Calculated properties

Calculations on the scandium-tungsten pair (ScHf–WHf) in monoclinic HfO₂ in P2₁/c, #14 (-1 charge state, S = 1, near-C1 symmetry) with r2SCAN on HSE06 geometries yield a net spin magnetization summed over all Hf sites of 0.08 electrons, a net spin magnetization summed over all O sites of 0.45 electrons, a net spin magnetization summed over all Sc sites of 0.00 electrons and a net spin magnetization summed over all W sites of 1.47 electrons.